First-principles data

According to a collision-limit estimate on r2SCAN-D4//PBE0-D3(BJ), the gas-phase reaction WOCl4(OH2) → WOCl4 + H2O (remark: not checked against measurements) has a log10 of an upper bound on the high-pressure rate constant in s⁻¹ (200 °C) of 10.3, a log10 of an upper bound on the high-pressure rate constant in s⁻¹ (300 °C) of 11.3 and a log10 of an upper bound on the high-pressure rate constant in s⁻¹ (400 °C) of 12.0.